DD-RSH-CAM run on ordered In0.25Al0.75As in P-43m, No. 215, Sr dopant on an Al site (Sr_{Al}), alloy with ordered site occupancies finished: r_min(Sr–As), charge state q = 0 = 2.89 Å, displacement of Sr from the lattice site in charge state 0 = 0.50 Å, r_min(Sr–As), charge state q = -1 = 2.86 Å, displacement of Sr from the lattice site in charge state -1 = 0.09 Å